DFT results

* GaP (gallium phosphide): r2SCAN meta-GGA net spin moment 0.0 μ_B/atom
* spinel Ti$_2$LiO$_4$: r2SCAN meta-GGA (remark: the magnetic order is undecided) net spin moment 0.1 μ_B/atom
* In$_3$Te$_2$Se$_2$ in #166: rev-vdW-DF2 net spin moment 0.0 μ_B/atom
* Be$_2$ZnSe$_3$ in #9: HSE06 hybrid DFT net spin moment 0.0 μ_B/atom
* Ni$_3$Ta$_4$ in #191: r2SCAN meta-GGA net spin moment 0.0 μ_B/atom
* La$_4$P$_3$Se in #65: r2SCAN meta-GGA net spin moment 0.0 μ_B/atom
* CaPd4P2 in P42/mnm: r2SCAN meta-GGA net spin moment 0.0 μ_B/atom
* Sc$_2$O$_2$S (scandium oxysulfide) in #194: r2SCAN meta-GGA net spin moment 0.0 μ_B/atom